Simulation summary

At the r²SCAN level, N interstitial in an Ru(0001)-electroded amorphous Al₂O₃ stack (1.1 Å from the electrode's outer plane at interface 1, 10.5×10¹³ per cm²) (remark: one site in one model; not checked against measurements) shows a formation energy with EF at the electrode Fermi level, relative to N₂ molecules of -1.03 eV.
At the HSE06 level, Al on Si's site in a stack of amorphous SiO2 between Ru(0001) electrodes with 1.1 more O per nm² (5.0 Å from the electrode's outer plane at interface 1, in the amorphous SiO2, at a site bonded to 4 O, 10.5×10¹³ per cm²) (remark: one site in one model; includes another atom's leaving its site; includes a wider rearrangement of the stack; run without spin; a hybrid's energy for a metal is a doubtful reference; not checked against measurements) shows a formation energy at the electrode's Fermi level (against fcc Al and Si) of -0.26 eV.
According to LAK, an oxygen vacancy in an O-rich Mo(110)/a-SiO₂/Mo(110) stack (1.8 additional O per nm²) (1.7 Å from the electrode's outer plane at interface 1, at a site bonded to 2 Mo + 1 Si, 8.9×10¹³ per cm²) (remark: one site in one model; only metastable here; includes a wider rearrangement of the stack; not checked against measurements) has a formation energy with EF at the electrode Fermi level, relative to O₂ molecules of 4.40 eV, an O scavenging energy, site to electrode interstitial (negative if favorable) of 3.38 eV and an E(O moved to nearer interface) − E(O at this site) of 0.33 eV.
According to HSE06, interstitial oxygen in a stack of amorphous Al₂O₃ sandwiched between TiN(001) electrodes with 5.2 more O atoms per nm² (9.0 Å from the electrode's outer plane at interface 2, in the amorphous Al2O3, 8.6×10¹³ per cm²) (remark: one site in one model; includes a wider rearrangement of the stack; a lone defect's would differ; only one void was searched; not checked against measurements) has a formation energy with EF at the electrode Fermi level, relative to O₂ molecules of 0.05 eV.
According to PBEsol, Al on N's site in a stack of amorphous SiO2 between TiN(001) electrodes with 1.7 more O per nm² (2.0 Å from the electrode's outer plane at interface 1, at a site bonded to 5 Ti, 8.6×10¹³ per cm²) (remark: one site in one model; the defect moves or rebonds away from this site; not checked against measurements) has a formation energy at the electrode's Fermi level (against fcc Al and N2 molecules) of 2.25 eV.
According to r²SCAN, La on Hf's site in a stack of amorphous HfO2 between TiN(001) electrodes with 5.2 more O per nm² (2.9 Å from the electrode's outer plane at interface 1, at a site bonded to 1 N + 7 O, 8.6×10¹³ per cm²) (remark: one site in one model; includes a wider rearrangement of the stack; not checked against measurements) has a defect formation energy with EF fixed at the electrode's Fermi level and bulk dhcp La and hcp Hf as reservoirs of -0.10 eV.
According to LAK, an O vacancy in a stack of orthorhombic Hf0.5Zr0.5O2 between TiN(111) electrodes (8.6 Å from the electrode's outer plane at interface 2, in the orthorhombic Hf0.5Zr0.5O2, at a site bonded to 2 Hf + 1 Zr, 6.3×10¹³ per cm²) (remark: one site in one model; far spins add noise; not checked against measurements) has a formation energy with EF at the electrode Fermi level, relative to O₂ molecules of 6.60 eV, an O scavenging energy, site to electrode interstitial (negative if favorable) of 8.10 eV, an energy cost of moving oxygen from this site into an existing nitrogen vacancy in the electrode (negative when favourable) of 1.84 eV and an E(O moved to nearer interface) − E(O at this site) of 0.81 eV.
According to PBEsol, Nb on Al's site in a stack of amorphous Al₂O₃ between Mo(110) electrodes with 6.2 more O per nm² (2.1 Å from the electrode's outer plane at interface 1, at a site bonded to 5 O, 8.9×10¹³ per cm²) (remark: one site in one model; not checked against measurements) has a formation energy at the electrode's Fermi level (against bcc Nb and fcc Al) of 1.24 eV.